DFT results

| crystal | symmetry | theory | spin magnetic moment of Fe [Bohr magnetons] | expt. |
|---|---|---|---|---|
| bcc Fe | No. 229 | DFT-PBE | 2.22 | ordered moment 2.175 μB (α, for Fe, 300 K, spin moment) |